According to r2SCAN molecular dynamics, one impact of a neutral 25 eV Ar atom on fluorinated (1̄11) surface of monoclinic HfO₂ with 18.3 fluorine atoms per square nanometer (incident along the normal, aimed at a point 0.1 Å from the highest Hf atom, on a line that passes 0.54 Å from F 1.8 Å above the top and 0.10 Å from Hf at the top, slab at 0 K, depths below the host's highest atom, negative above it) (remark: one trajectory, not a mean) has an instantaneous penetration depth of the projectile at 1.2 fs of -4.95 angstrom, an instantaneous penetration depth of the projectile at 7.1 fs of -4.30 angstrom, an instantaneous penetration depth of the projectile at 13.1 fs of -3.65 angstrom, an instantaneous penetration depth of the projectile at 19.7 fs of -3.02 angstrom, an instantaneous penetration depth of the projectile at 21.4 fs of -2.90 angstrom and an instantaneous penetration depth of the projectile at 30.5 fs of -2.43 angstrom.
According to r2SCAN+rVV10, N,N-dimethylaniline adsorbed on a-SiO₂ with a surface OH coverage of 4.1 per nm² (1.45 nm² surface unit cell) (remark: not checked against measurements; one patch of a glass that a learned potential made; the slab has a lower form) has a non-dissociative adsorption energy (negative if bound) of -1.10 eV.
According to LAK ΔSCF on r2SCAN geometries, an O atom (neighbours Zn at 2.03 Å (which has 5 O), In at 2.04 Å (4 O), In at 2.13 Å (5 O); 2.52 Å from the defect) at an O vacancy (charge +2; the missing O was bonded to 3 In; nearest metals In at 2.2 Å, In at 2.3 Å, In at 2.6 Å, Ga at 3.3 Å and Zn at 3.7 Å) in reduced-density amorphous InGaZnO₄ (ρ = 4.75 g cm⁻³) (remark: not checked against measurements; a learned potential made the glass; includes a lasting rearrangement of the glass; without the cell's charged background, about 0.2 eV higher per unit of positive charge) has an O 1s BE shift vs. mean O BE of the defect-free film of 0.27 eV.
At the CCSD(T)//ωB97X-D3(BJ) level, the gas-phase dissociative ionization e⁻ + TeOF4 → TeF4 + O⁺ + 2 e⁻ (remark: not checked against measurements) shows a thermodynamic threshold (T = 0 K) of 15.46 eV.
At the PBEsol + Landauer transport level, C at a (112̄3)[11̄00] STGB in hcp Ru (interstitial occupancy, solute areal density of 1.21×10¹⁴ cm⁻²) (remark: the same calculation in r2SCAN missed its lab check on pure metals' clean boundaries; may not be converged) shows a RA_doped − RA_clean of -0.032 fΩ m², a RA product of 0.615 fΩ m², a R̄ of 51.6 % and an area-normalized Landauer conductance of 0.8381 ×10¹⁵ S/m².
According to r2SCAN+rVV10, Mo/Mo(211), single adatom (remark: this method missed its lab check on barriers; the program warned about an electronic state; the slab's magnetism may be an artefact) has an adatom migration barrier for hopping in the second most favorable direction of 2.297 eV.
According to PBEsol on r2SCAN geometries, Mg_Ga at the (101̄0) IDB* inversion domain boundary in GaN [P6₃mc] (q = -1) (remark: not checked against measurements) has a ΔE_seg (site adjacent to the fault plane, nearest position, negative = segregation favored) of -0.092 eV.
At the HSE06 level, interstitial N in wurtzite AlN [P63mc] (charge +2, spin 1/2, about C1 symmetry, nucleus: Al with 4 N at 1.86 to 1.90 Å, 4.46 Å from the atom with the most spin) (remark: the isotropic part lacks core polarization) shows an isotropic hyperfine parameter a for ²⁷Al of 5.28 MHz and a b(²⁷Al) = (A∥ − A_iso)/2 of 0.87 MHz.
According to DD-PBE0 on HSE06 geometries, a defect pair of a substitutional Al dopant and a substitutional In dopant in diamond cubic Si (charge -1, spin 1/2, about C3v symmetry, nucleus: In with 3 Si at 2.52 Å and 1 Al at 2.71 Å, part of the defect, 2.71 Å from the atom with the most spin) (remark: the isotropic part lacks core polarization) has a ¹¹⁵In isotropic hyperfine constant of 30.2 MHz and an anisotropic ¹¹⁵In hyperfine interaction constant b (A∥ = a + 2b) of 133 MHz.